1. tungsten digermanide (I4/mmm), +2.4% biaxial strain in the (110) plane: optB88-vdW cell volume per atom 16.6 Å^3/atom
2. C2H6Cl5SeTa (Cmc2_1), at 2 GPa: HSE06+D3 cell volume per atom 15.6 Å^3/atom
3. PbSnSe3 (Amm2): MACE-MPA-0 (machine-learned potential) (remark: doubtful: it relaxed to a cell whose proportions differ from the given one's by over 8%) cell volume per atom 32.2 Å^3/atom
4. Zr2MnCd (P4/mmm), at 7.5 GPa: PET-OMat-S (machine-learned potential) cell volume per atom 18.0 Å^3/atom
5. HfV3Al2C2 (P3m1): DFT (PBEsol) cell volume per atom 12.9 Å^3/atom
6. ordered Y2S0.5Te2.5 (C2/m): MACE-MPA-0 (machine-learned potential) cell volume per atom 33.5 Å^3/atom
7. VMo2TaSe8 (P3m1), +1.5% uniaxial strain along [11-20]: rev-vdW-DF2 cell volume per atom 21.0 Å^3/atom
8. Ca4Zn2Al (R-3m): MACE-MPA-0 (machine-learned potential) cell volume per atom 28.2 Å^3/atom